Formula	Functional	Theoretical density [g/cm^3]	Signed distance to the hull of all other phases (positive above) [meV per atom]	Cohesive energy [eV per atom]	experimental value
chalcopyrite copper gallium sulfide	r2SCAN meta-GGA	4.41	-79	3.87	density 4.35 g/cm³ (chalcopyrite)